Within HSE06, Ni2V4O9 in Cc is found to have a calculated band gap of 1.9 eV.
PbSnTe2 in P4/mmm was studied in HSE06 (remark: without spin-orbit coupling), where its calculated band gap equals 0.3 eV.
BaMg2O8P2 in #147 was studied in HSE06, where its calculated band gap equals 6.6 eV.
Within r²SCAN, tetragonal Ruddlesden-Popper Sr3Hf2O7 in I4/mmm is found to have a calculated band gap of 4.3 eV.